{"formula": "Sn6NO", "sg": "R-3, No. 148", "xc": "r²SCAN", "density of states within about 0.2 eV of the Fermi level [states/eV per atom]": 0.517}
{"formula": "FeNiAl2", "sg": "P4/mmm, No. 123", "xc": "HSE06", "density of states within about 0.2 eV of the Fermi level [states/eV per atom]": 0.228, "mean Fermi velocity [10⁵ m/s]": 6.736}
{"formula": "VPt3Zn2", "sg": "P4/mmm", "case": "+1.6% biaxial strain in the (001) plane", "xc": "LAK", "density of states within about 0.2 eV of the Fermi level [states/eV per atom]": 0.522}
{"formula": "Zr2GaB", "sg": "R-3m, No. 166", "case": "under biaxial strain of +0.5% in the (11-20) plane", "xc": "r2SCAN+SOC", "density of states within about 0.2 eV of the Fermi level [states/eV per atom]": 0.441, "mean Fermi velocity [10⁵ m/s]": 4.904, "energy relative to the unstrained cell [meV/atom]": 0.605, "mean in-plane stress, positive in tension [GPa]": 1.068}